First-principles data

According to r2SCAN meta-GGA, Ta2Nb2Ru (R-3m) (spin-paired calculation) has an enthalpy of formation of -0.17 eV per atom.

According to r2SCAN meta-GGA, a (01-12)-oriented surface of Er2GaAl3 (R-3m) has a specific surface energy of 1.49 J/m².

According to r2SCAN meta-GGA, the (30-31) surface of ThFe3Al2 (P6/mmm) has a workfunction of 3.79 eV.

At the RPBE level, a (012)-oriented surface of NiPt3Si4 (P21/m) shows a RPBE-calculated hydrogen adsorption energy ΔE_H* of -0.64 eV.

According to HSEsol, Ba2SnTe3 (C2/c) has a computed minimum direct band gap of 2.19 eV, a density of 5.48 g/cm^3 and an energy relative to competing phases of 49 meV per atom.

At the r²SCAN, with faces that a learned potential relaxed and DFT didn't level, TiVC (Pnma) shows an E_f (5 nm NP, from slabs relaxed by MLIP, not DFT) of -0.337 eV per atom.

According to r2SCAN meta-GGA, a (111)-oriented surface of pyrochlore Lu2V2O7 has a specific surface energy of 0.97 J/m².

According to r²SCAN+rVV10, RbZnScTe3 (Cmcm) has an enthalpy of formation of -1.17 eV per atom.

According to r²SCANh, ScGa17O18(AsO4)6 (P1) has a computed fundamental gap including spin–orbit effects of 4.48 eV, a density of 5.13 g/cm^3 and an energy relative to competing phases of 25 meV per atom.

According to r2SCAN meta-GGA, a (20-3)-oriented surface of La3NiGa (C2/m) (remark: on (20−3), C next to La, H to La and Ni) has a r2SCAN activation energy for dissociation of adsorbed CH4 of 0.82 eV, a dissociative adsorption barrier of gas-phase CH4 (r2SCAN) of 0.658 eV, an EFS(CH4 dissociation, adjacent fragments, r²SCAN) of -0.42 eV and a transition-state (TS) energy for CH4 splitting at the r2SCAN level of 0.66 eV.

At the r2SCAN meta-GGA level, TbFeAl (Amm2) shows a density of 7.18 g/cm^3, an energy relative to competing phases of 31 meV per atom and a DOS at the Fermi level of 0.59 per eV per atom.

At the r²SCAN+rVV10 level, a (010)-oriented surface of Pb4Sn11WTe16 (I4/mmm) shows a specific surface energy of 0.35 J/m².

At the HSE06 hybrid DFT level, wurtz-stannite Ag2HgGeS4 (Pmn21) shows an average volume per atom of 23.4 Å³ per atom.

According to r²SCAN+U, Sr7Cu16ZnO24 (Cm) has an average volume per atom of 13.0 Å³ per atom.

According to r2SCAN meta-GGA, SrAg2Al3 (P6/mmm) has an average volume per atom of 20.2 Å³ per atom.

According to r2SCAN meta-GGA, MnWN2 (Pbcm) has an energy of the FM state above the lowest magnetic order (collinear or noncollinear) of 294 meV per magnetic atom.

According to HSE06 hybrid DFT, Na3TlAg2O6 (C2/m) has a computed bandgap energy of 1.84 eV.

At the r2SCAN meta-GGA level, Tc3Si (Immm) shows an enthalpy of formation of -0.29 eV per atom.

According to r2SCAN meta-GGA, HgMoO4 (C2/c) has a magnetic moment of 0.00 μ_B/atom.

According to r2SCAN meta-GGA, Ag2BeSiSe4 (Pc) has an enthalpy of formation of -0.48 eV per atom.

According to r2SCAN meta-GGA, Hf7SnO16 (P1) has an enthalpy of formation of -3.54 eV per atom.

According to band alignment in G0W0 (on r²SCAN's bands), a (110)-oriented surface of Y3AlO6 (Cmc21) has an E_vac − E_VBM at the G0W0 level of 6.81 eV and a depth of the G0W0 conduction band minimum below the vacuum level at the most stable surface of 0.04 eV.

According to r2SCAN meta-GGA, Mn3Ni12Sb (Im-3m) has a compression modulus of 186 GPa.

At the r2SCAN meta-GGA level, CoTe7Se8O32 (P1) shows a magnetic moment of 0.06 μ_B/atom.